Calculated properties

Task: estimate the r2SCAN result for a Zn atom (bonded to 4 O; 3.58 Å from the defect) at an O vacancy (charge 0; the missing O was bonded to 3 In and 1 Ga; nearest metals In at 1.9 Å, In at 2.1 Å, In at 2.3 Å, Ga at 2.9 Å and Zn at 3.3 Å) in In-Ga-Zn oxide (amorphous, 3:1:2 metal atomic ratio) (remark: not checked against measurements; a learned potential made the glass; with the core hole its sign may differ).
Answer: initial-state Zn 1s core-level shift (CLS) from the mean Zn binding energy in the defect-free film 0.26 eV and initial-state contribution to the Zn 1s binding energy shift, referenced to the same atom with no defect present -0.15 eV

Q: What does r2SCAN give for a Zn atom (neighbours O at 1.95, 1.98, 1.99 and 2.09 Å; nearest metal Zn at 2.81 Å; 2.42 Å from the defect) at interstitial H (charge +1; as a hydroxyl; nearest metals Zn at 2.4 Å, Zn at 2.5 Å, Zn at 2.5 Å, Zn at 2.6 Å and Zn at 2.6 Å) in amorphous gallium zinc oxide with an atomic Ga:Zn ratio of 1:5 (remark: not checked against measurements; a learned potential made the glass; without the cell's charged background, about 0.2 eV higher per unit of positive charge; with the core hole its sign may differ)?
A: The initial-state Zn 1s core-level shift (CLS) from the mean Zn binding energy in the defect-free film is 0.46 eV and the initial-state contribution to the Zn 1s binding energy shift, referenced to the same atom with no defect present is 0.50 eV.

Task: estimate the r2SCAN result for a Zn atom (bonded to 5 O; to 6 O without the defect; 2.65 Å from the defect) at an O vacancy (charge 0; the missing O was bonded to 2 Ga and 1 Zn; nearest metals Ga at 1.6 Å, Ga at 1.9 Å, Zn at 2.6 Å, Ga at 3.0 Å and Ga at 3.1 Å) in In-Ga-Zn oxide (amorphous, 1:2:1 metal atomic ratio) (remark: not checked against measurements; a learned potential made the glass; with the core hole its sign may differ).
Answer: initial-state Zn 1s core-level shift (CLS) from the mean Zn binding energy in the defect-free film 0.14 eV and initial-state contribution to the Zn 1s binding energy shift, referenced to the same atom with no defect present 0.13 eV

Q: What does r2SCAN give for a Zn atom (bonded to 4 O; 3.63 Å from the defect) at an O vacancy (charge 0; the missing O was bonded to 1 In and 3 Zn; nearest metals Zn at 1.7 Å, In at 1.8 Å, Zn at 2.1 Å, Zn at 2.2 Å and Zn at 3.2 Å) in amorphous In-Zn oxide (In:Zn = 1:5) (remark: not checked against measurements; a learned potential made the glass; includes a lasting rearrangement of the glass; with the core hole its sign may differ)?
A: The initial-state Zn 1s core-level shift (CLS) from the mean Zn binding energy in the defect-free film is 0.28 eV and the initial-state contribution to the Zn 1s binding energy shift, referenced to the same atom with no defect present is 0.10 eV.

Q: What does r2SCAN give for a Zn atom (bonded to 4 O; 3.52 Å from the defect) at an O vacancy (charge 0; the missing O was bonded to 1 In, 1 Ga and 2 Zn; nearest metals Zn at 1.8 Å, In at 1.9 Å, Zn at 1.9 Å, Ga at 2.5 Å and Zn at 3.4 Å) in In-Ga-Zn oxide (amorphous, 1:1:2 metal atomic ratio) (remark: not checked against measurements; a learned potential made the glass; with the core hole its sign may differ)?
A: The initial-state Zn 1s core-level shift (CLS) from the mean Zn binding energy in the defect-free film is -0.10 eV and the initial-state contribution to the Zn 1s binding energy shift, referenced to the same atom with no defect present is 0.06 eV.

Task: estimate the r2SCAN result for a Zn atom (bonded to 4 O; 2.47 Å from the defect) at interstitial H (charge +1; as a hydroxyl; nearest metals Ga at 2.3 Å, Zn at 2.5 Å, Zn at 2.5 Å, Ga at 2.9 Å and Ga at 3.1 Å) in amorphous Ga-Zn oxide (Ga:Zn = 2:1) (remark: not checked against measurements; a learned potential made the glass; without the cell's charged background, about 0.2 eV higher per unit of positive charge; with the core hole its sign may differ).
Answer: initial-state Zn 1s core-level shift (CLS) from the mean Zn binding energy in the defect-free film 0.42 eV and initial-state contribution to the Zn 1s binding energy shift, referenced to the same atom with no defect present 0.45 eV

Q: What does r2SCAN give for a Zn atom (neighbours O at 1.93, 1.94, 2.01 and 2.05 Å; nearest metal Zn at 2.85 Å; 2.39 Å from the defect) at interstitial H (charge +1; as a hydroxyl; nearest metals Zn at 2.4 Å, Zn at 2.4 Å, Zn at 2.5 Å, Zn at 2.6 Å and In at 2.8 Å) in amorphous indium zinc oxide with an atomic In:Zn ratio of 1:2 (remark: not checked against measurements; a learned potential made the glass; without the cell's charged background, about 0.2 eV higher per unit of positive charge; with the core hole its sign may differ)?
A: The initial-state Zn 1s core-level shift (CLS) from the mean Zn binding energy in the defect-free film is 0.35 eV and the initial-state contribution to the Zn 1s binding energy shift, referenced to the same atom with no defect present is 0.47 eV.

Q: What does r2SCAN give for a Zn atom (bonded to 3 O and 1 H; to 4 O without the defect; 1.97 Å from the defect) at an O vacancy holding one H (charge -1; as H on metal; the missing O was bonded to 1 Ga and 3 Zn; nearest metals Ga at 1.8 Å, Zn at 2.0 Å, Zn at 2.0 Å, Zn at 2.6 Å and In at 3.3 Å) in amorphous In-Ga-Zn oxide (In:Ga:Zn = 1:3:6) (remark: not checked against measurements; a learned potential made the glass; it may ionize in a larger cell; metals trap two of the electrons, and in HSE06 such forms are almost never as stable as charge +1; without the cell's charged background, about 0.2 eV higher per unit of positive charge; with the core hole its sign may differ)?
A: The initial-state Zn 1s core-level shift (CLS) from the mean Zn binding energy in the defect-free film is 0.95 eV and the initial-state contribution to the Zn 1s binding energy shift, referenced to the same atom with no defect present is 0.92 eV.

Task: estimate the r2SCAN result for a Zn atom (bonded to 4 O; 2.85 Å from the defect) at interstitial H (charge -1; as H on metal; nearest metals Zn at 1.6 Å, Zn at 1.7 Å, Ga at 2.5 Å, Zn at 2.9 Å and Zn at 2.9 Å) in amorphous gallium zinc oxide with an atomic Ga:Zn ratio of 1:2 (remark: not checked against measurements; a learned potential made the glass; usually not the lowest form at this charge; includes a lasting rearrangement of the glass; without the cell's charged background, about 0.2 eV higher per unit of positive charge; with the core hole its sign may differ).
Answer: initial-state Zn 1s core-level shift (CLS) from the mean Zn binding energy in the defect-free film -0.11 eV and initial-state contribution to the Zn 1s binding energy shift, referenced to the same atom with no defect present -0.13 eV

Task: estimate the r2SCAN result for a Zn atom (with a share of the trapped electrons; neighbours O at 1.90, 2.03 and 2.11 Å; nearest metal Ga at 2.43 Å; 2.58 Å from the defect) at an O vacancy holding one H (charge -1; as H on metal; the missing O was bonded to 1 Ga and 3 Zn; nearest metals Zn at 1.7 Å, Zn at 1.9 Å, Ga at 2.2 Å, Zn at 2.6 Å and Ga at 3.2 Å) in amorphous gallium zinc oxide with an atomic Ga:Zn ratio of 1:1 (remark: not checked against measurements; a learned potential made the glass; metals trap two of the electrons; without the cell's charged background, about 0.2 eV higher per unit of positive charge; with the core hole its sign may differ).
Answer: initial-state Zn 1s core-level shift (CLS) from the mean Zn binding energy in the defect-free film 0.76 eV and initial-state contribution to the Zn 1s binding energy shift, referenced to the same atom with no defect present 0.71 eV

Task: estimate the r2SCAN result for a Zn atom (bonded to 4 O; 3.79 Å from the defect) at an O vacancy with one H 2.8 Å away (charge -1; as H on metal; the missing O was bonded to 3 Ga; the metals nearest to the vacant site are Ga at 1.5 Å, Ga at 1.6 Å, Ga at 2.3 Å, Ga at 2.9 Å and Ga at 3.1 Å) in amorphous gallium zinc oxide with an atomic Ga:Zn ratio of 5:1 (remark: not checked against measurements; a learned potential made the glass; metals trap two of the electrons; without the cell's charged background, about 0.2 eV higher per unit of positive charge; with the core hole its sign may differ).
Answer: initial-state Zn 1s core-level shift (CLS) from the mean Zn binding energy in the defect-free film -0.22 eV and initial-state contribution to the Zn 1s binding energy shift, referenced to the same atom with no defect present 0.01 eV

Q: What does r2SCAN give for a Zn atom (bonded to 4 O; 3.83 Å from the defect) at an O vacancy holding one H (charge +1; as H on metal; the missing O was bonded to 1 In and 2 Ga; nearest metals Ga at 1.8 Å, In at 1.9 Å, Ga at 2.8 Å, Ga at 3.3 Å and Ga at 3.4 Å) in amorphous In-Ga-Zn oxide (In:Ga:Zn = 2:3:1) (remark: not checked against measurements; a learned potential made the glass; without the cell's charged background, about 0.2 eV higher per unit of positive charge; with the core hole its sign may differ)?
A: The initial-state Zn 1s core-level shift (CLS) from the mean Zn binding energy in the defect-free film is -0.13 eV and the initial-state contribution to the Zn 1s binding energy shift, referenced to the same atom with no defect present is -0.06 eV.

Q: What does r2SCAN give for a Zn atom (bonded to 4 O; to 5 O without the defect; 2.93 Å from the defect) at interstitial H (charge -1; as a hydroxyl; nearest metals Zn at 2.3 Å, Zn at 2.4 Å, Zn at 2.5 Å, In at 2.9 Å and Zn at 2.9 Å) in In-Ga-Zn oxide (amorphous, 5:1:6 metal atomic ratio) (remark: not checked against measurements; a learned potential made the glass; it may ionize in a larger cell; metals trap two of the electrons, and in HSE06 such forms are almost never as stable as charge +1; includes a lasting rearrangement of the glass; without the cell's charged background, about 0.2 eV higher per unit of positive charge; with the core hole its sign may differ)?
A: The initial-state Zn 1s core-level shift (CLS) from the mean Zn binding energy in the defect-free film is 0.34 eV and the initial-state contribution to the Zn 1s binding energy shift, referenced to the same atom with no defect present is 0.27 eV.

Task: estimate the r2SCAN result for a Zn atom (bonded to 4 O; 3.84 Å from the defect) at an O vacancy with one H 2.2 Å away (charge -1; as H on metal; the missing O was bonded to 2 Ga and 1 Zn; the metals nearest to the vacant site are Ga at 1.6 Å, Ga at 1.6 Å, Zn at 2.1 Å, Ga at 3.2 Å and Zn at 3.4 Å) in amorphous InGaZnO4 cooled from the melt at 3 K/ps (remark: not checked against measurements; a learned potential made the glass; metals trap two of the electrons, and in HSE06 such forms are almost never as stable as charge +1; without the cell's charged background, about 0.2 eV higher per unit of positive charge; with the core hole its sign may differ).
Answer: initial-state Zn 1s core-level shift (CLS) from the mean Zn binding energy in the defect-free film 0.07 eV and initial-state contribution to the Zn 1s binding energy shift, referenced to the same atom with no defect present -0.01 eV

Task: estimate the r2SCAN result for a Zn atom (bonded to 4 O; 2.13 Å from the defect) at an O vacancy (charge +2; the missing O was bonded to 1 In and 2 Zn; nearest metals Zn at 2.1 Å, Zn at 2.1 Å, In at 2.5 Å, In at 3.4 Å and Zn at 3.5 Å) in amorphous indium zinc oxide with an atomic In:Zn ratio of 1:1 (remark: not checked against measurements; a learned potential made the glass; without the cell's charged background, about 0.2 eV higher per unit of positive charge; with the core hole its sign may differ).
Answer: initial-state Zn 1s core-level shift (CLS) from the mean Zn binding energy in the defect-free film 0.22 eV and initial-state contribution to the Zn 1s binding energy shift, referenced to the same atom with no defect present 0.51 eV

Q: What does r2SCAN give for a Zn atom (neighbours O at 1.91, 1.93, 1.99 and 2.01 Å; nearest metal Zn at 2.95 Å; 3.49 Å from the defect) at an O vacancy (charge +2; the missing O was bonded to 2 In and 2 Zn; nearest metals Zn at 1.8 Å, In at 2.6 Å, Zn at 2.6 Å, In at 2.7 Å and In at 3.4 Å) in amorphous In-Ga-Zn oxide (In:Ga:Zn = 2:1:3) (remark: not checked against measurements; a learned potential made the glass; includes a lasting rearrangement of the glass; without the cell's charged background, about 0.2 eV higher per unit of positive charge; with the core hole its sign may differ)?
A: The initial-state Zn 1s core-level shift (CLS) from the mean Zn binding energy in the defect-free film is -0.44 eV and the initial-state contribution to the Zn 1s binding energy shift, referenced to the same atom with no defect present is -0.36 eV.

Task: estimate the r2SCAN result for a Zn atom (bonded to 4 O; 3.79 Å from the defect) at an O vacancy (charge +2; the missing O was bonded to 1 In, 1 Ga and 2 Zn; nearest metals Ga at 2.0 Å, Zn at 2.1 Å, Zn at 2.5 Å, In at 2.7 Å and Ga at 3.5 Å) in In-Ga-Zn oxide (amorphous, 1:3:2 metal atomic ratio) (remark: not checked against measurements; a learned potential made the glass; includes a lasting rearrangement of the glass; without the cell's charged background, about 0.2 eV higher per unit of positive charge; with the core hole its sign may differ).
Answer: initial-state Zn 1s core-level shift (CLS) from the mean Zn binding energy in the defect-free film -0.16 eV and initial-state contribution to the Zn 1s binding energy shift, referenced to the same atom with no defect present 0.07 eV

Task: estimate the r2SCAN result for a Zn atom (bonded to 4 O; 3.93 Å from the defect) at an O vacancy with one H 4.1 Å away (charge -1; as H on metal; the missing O was bonded to 1 In and 3 Zn; the metals nearest to the vacant site are In at 1.4 Å, Zn at 1.8 Å, Zn at 2.1 Å, Zn at 2.7 Å and Zn at 3.3 Å) in amorphous indium zinc oxide with an atomic In:Zn ratio of 1:3 (remark: not checked against measurements; a learned potential made the glass; it may ionize in a larger cell; metals trap two of the electrons, and in HSE06 such forms are almost never as stable as charge +1; without the cell's charged background, about 0.2 eV higher per unit of positive charge; with the core hole its sign may differ).
Answer: initial-state Zn 1s core-level shift (CLS) from the mean Zn binding energy in the defect-free film 0.06 eV and initial-state contribution to the Zn 1s binding energy shift, referenced to the same atom with no defect present -0.11 eV

Task: estimate the r2SCAN result for a Zn atom (bonded to 4 O; 4.00 Å from the defect) at an O vacancy (charge 0; the missing O was bonded to 4 In; nearest metals In at 1.8 Å, In at 2.1 Å, In at 2.2 Å, In at 2.8 Å and In at 3.5 Å) in amorphous In-Ga-Zn oxide (In:Ga:Zn = 4:1:1) (remark: not checked against measurements; a learned potential made the glass; includes a lasting rearrangement of the glass; with the core hole its sign may differ).
Answer: initial-state Zn 1s core-level shift (CLS) from the mean Zn binding energy in the defect-free film -0.05 eV and initial-state contribution to the Zn 1s binding energy shift, referenced to the same atom with no defect present 0.00 eV

Task: estimate the r2SCAN result for a Zn atom (bonded to 4 O; 3.36 Å from the defect) at interstitial H (charge +1; as a hydroxyl; nearest metals Zn at 2.4 Å, In at 2.8 Å, In at 2.8 Å, In at 2.9 Å and In at 3.2 Å) in amorphous indium zinc oxide with an atomic In:Zn ratio of 2:1 (remark: not checked against measurements; a learned potential made the glass; without the cell's charged background, about 0.2 eV higher per unit of positive charge; with the core hole its sign may differ).
Answer: initial-state Zn 1s core-level shift (CLS) from the mean Zn binding energy in the defect-free film 0.35 eV and initial-state contribution to the Zn 1s binding energy shift, referenced to the same atom with no defect present 0.00 eV

Task: estimate the r2SCAN result for a Zn atom (bonded to 4 O; 3.43 Å from the defect) at an O vacancy (charge 0; the missing O was bonded to 1 In, 1 Ga and 1 Zn; nearest metals Ga at 1.6 Å, In at 1.6 Å, Zn at 2.0 Å, In at 3.3 Å and Zn at 3.4 Å) in amorphous In-Ga-Zn oxide (In:Ga:Zn = 2:1:2) (remark: not checked against measurements; a learned potential made the glass; with the core hole its sign may differ).
Answer: initial-state Zn 1s core-level shift (CLS) from the mean Zn binding energy in the defect-free film 0.21 eV and initial-state contribution to the Zn 1s binding energy shift, referenced to the same atom with no defect present 0.00 eV

Task: estimate the r2SCAN result for a Zn atom (bonded to 4 O; 3.23 Å from the defect) at an O vacancy (charge +2; the missing O was bonded to 1 In and 2 Zn; nearest metals Zn at 2.0 Å, Zn at 2.1 Å, In at 2.3 Å, Zn at 3.2 Å and In at 3.6 Å) in amorphous indium zinc oxide with an atomic In:Zn ratio of 5:1 (remark: not checked against measurements; a learned potential made the glass; without the cell's charged background, about 0.2 eV higher per unit of positive charge; with the core hole its sign may differ).
Answer: initial-state Zn 1s core-level shift (CLS) from the mean Zn binding energy in the defect-free film -0.06 eV and initial-state contribution to the Zn 1s binding energy shift, referenced to the same atom with no defect present 0.03 eV

Task: estimate the r2SCAN result for a Zn atom (bonded to 4 O; 2.57 Å from the defect) at an O vacancy holding two H (charge +2; as one H on metal and a hydroxyl; the missing O was bonded to 2 In, 1 Ga and 1 Zn; nearest metals In at 2.2 Å, Zn at 2.2 Å, In at 2.3 Å, Ga at 2.3 Å and In at 3.4 Å) in In-Ga-Zn oxide (amorphous, 5:1:3 metal atomic ratio) (remark: not checked against measurements; a learned potential made the glass; without the cell's charged background, about 0.2 eV higher per unit of positive charge; with the core hole its sign may differ).
Answer: initial-state Zn 1s core-level shift (CLS) from the mean Zn binding energy in the defect-free film 0.02 eV and initial-state contribution to the Zn 1s binding energy shift, referenced to the same atom with no defect present 0.28 eV

Task: estimate the r2SCAN result for a Zn atom (bonded to 3 O and 1 H; to 3 O without the defect; 1.73 Å from the defect) at an O vacancy with one H 2.3 Å away (charge -1; as H on metal; the missing O was bonded to 1 In, 1 Ga and 1 Zn; the metals nearest to the vacant site are Ga at 1.6 Å, In at 1.8 Å, Zn at 2.6 Å, Zn at 2.9 Å and Ga at 3.4 Å) in In-Ga-Zn oxide (amorphous, 2:1:1 metal atomic ratio) (remark: not checked against measurements; a learned potential made the glass; metals trap two of the electrons, and in HSE06 such forms are almost never as stable as charge +1; without the cell's charged background, about 0.2 eV higher per unit of positive charge; with the core hole its sign may differ).
Answer: initial-state Zn 1s core-level shift (CLS) from the mean Zn binding energy in the defect-free film -0.18 eV and initial-state contribution to the Zn 1s binding energy shift, referenced to the same atom with no defect present -0.63 eV